Calculated properties

## alpha-CaF2, Na_i
HSE06 results
d_NN(Na–F) at q = +1: 2.30 angstrom
d_NN(Na–F) at q = 0: 2.29 angstrom